Simulation summary

BaSrAlTaO6 (F-43m) | r2SCAN (remark: doubtful: the cell and its end members may not have kept one structure) | energy of mixing from Sr2AlTaO6 and Ba2AlTaO6 in the Fm-3m structure: 8.272 meV/atom